DFT results

Compound & Symmetry & Functional & Remark & Formation energy [eV/atom] \\
\hline
BiNbO$_4$ & No. 15 & HSE06 & - & -2.12 \\
InAlB2P4 & Pmm2 & PET-MAD-S 1.6 (machine-learned potential) & - & -0.18 \\
LaNi4Ge & Cmmm & PBEsol & - & -0.48 \\
ordered RhCd$_{0.5}$Zn$_{1.5}$ & No. 65 & HSE06 & - & -0.40 \\
Rh$_2$GeSb & No. 26 & PBEsol & - & -0.55 \\
Ca$_2$MgAl$_2$Se$_6$ & No. 1 & HSE06 & - & -1.38 \\
Si$_{10}$GeC & No. 8 & N12 & - & 0.14 \\
TaW2MoSi8 & Pmmm & PBEsol & - & -0.50 \\
half-Heusler HfIrAs & - & HSE06 & - & -1.14 \\
NaPbIrH$_6$ & No. 216 & HSE06 & - & -0.22 \\
Hf$_2$InO & No. 160 & r2SCAN & - & -1.32 \\
Cu$_5$In & No. 189 & r²SCAN+rVV10 & - & 0.01 \\
Sr5Mg & P-6m2 & PBEsol & - & 0.04 \\
VWS2Te2 & P3m1 & HSE06 & doubtful: it includes the strain energy of another functional's geometry & -0.57 \\
SnGeO4 & I41md & GAM & doubtful: it includes the strain energy of another functional's geometry & -1.43 \\
Pt2RuIrO8 & No. 71 & SevenNet-l3i5 (machine-learned potential) & - & -0.72 \\
PtSiS$_3$ & No. 12 & SCAN+rVV10 & - & -0.70 \\
MgZrAu2Si2 & P-6m2 & r²SCAN-L & doubtful: it includes the strain energy of another functional's geometry & -0.45 \\
GaAl$_5$As$_5$Sb & No. 156 & optB88-vdW & doubtful: it includes the strain energy of another functional's geometry & -0.46 \\
LiPbBr3 & P21/m & GAM & doubtful: it includes the strain energy of another functional's geometry & -1.22 \\
TaRhNi & No. 194 & LAK & - & -0.36 \\
VFeCoSi & F-43m & AM05 & - & -0.56 \\
Mg$_2$RuAl & No. 194 & vdW-DF-cx & doubtful: it includes the strain energy of another functional's geometry & -0.16 \\
LiSnAs & No. 166 & PBEsol & - & -0.38 \\